First-principles data

r2SCAN+rVV10 predicts that a monolayer of Al2Se2Te adopting the α-In2Se3 structure, layer sequence Se–Al–Te–Al–Se from top to bottom (single-domain polarization reversal in a frozen cell, starting from fourfold metal below, sixfold above, reaction coordinate s = path length in all-atom coordinates) (remark: not checked against measurements; the gap closes away from the polar form, so it's sensitive to the k-mesh) has an energy relative to the start at s = 2.19 Å of 31.3 meV per 5-atom cell and an energy relative to the start at s = 2.51 Å of 18.8 meV per 5-atom cell.